[SevenNet-0 (machine-learned potential)] Ba2CdTe2F2 (space group P-4m2), on the lattice of Ba2ZnTe2F2: lowest optical phonon at the zone centre (negative if imaginary) = 42.00 cm⁻¹